First-principles data

ordered Pt3Li3ZnSn0.5Ge0.5 (Fmm2) | GGA-PBE (remark: doubtful: it includes the strain energy of another functional's geometry) | enthalpy of mixing ΔH_mix from the Pmm2 end members Pt3Li3ZnSn and Pt3Li3ZnGe 0.605 meV atom⁻¹